DFT results

crystal & system & method & remark & result \\
\hline
baddeleyite-type hafnium dioxide & lanthanum–hydrogen complex ($\mathrm{La_{Hf}}$–$\mathrm{H_{i}}$), global-minimum configuration found for each charge state & hybrid DFT (HSE06) & it may have changed its form; not checked against measurements & change in defect formation energy at -2% biaxial strain in the (001) plane for charge state -2, with the Fermi level at the VBM 446 meV \\
zinc monoxide & silver–vacancy complex ($\mathrm{Ag_{Zn}}$–$\mathrm{V_{O}}$), global-minimum configuration found for each charge state & hybrid DFT (HSE06) & a charge isn't stable at this strain; not checked against measurements & change in defect formation energy at -2% biaxial strain in the (001) plane for charge state +2, with the Fermi level at the VBM 494 meV \\